First-principles data

Within r²SCAN+rVV10, the band of the Hf-N stretch of N bonded to two C and Hf (mixed with the N-C stretch of CH2 bonded to C and N; the 2nd highest in wavenumber of 3 such; one mode per cell) at the reacting site after the step O-H* + Hf(NEtMe)4 → O-Hf(NEtMe)3* + HNEtMe on α-cristobalite SiO2(101) with 4.9 single silanols per nm² (1.6 nm² cell) (remark: not checked against measurements; the product may have lower forms) is found to have a surface-normal component of the infrared intensity per cell of 2.0 km/mol.